Simulation summary

Calculations on La$_{3}$STe$_{2}$ (I4/mmm) with r²SCAN (remark: doubtful: the cell and its end members may not have kept one structure) yield an energy of mixing ΔE$_{mix}$ (reference states: LaTe and LaS, both in space group Fm$\bar{3}$m) of 61.45 meV atom⁻¹.
With r²SCAN, we obtain for La$_{3}$S$_{2}$Te (I4/mmm) (remark: doubtful: the cell and its end members may not have kept one structure) an energy of mixing ΔE$_{mix}$ (reference states: LaTe and LaS, both in space group Fm$\bar{3}$m) of 98.70 meV atom⁻¹.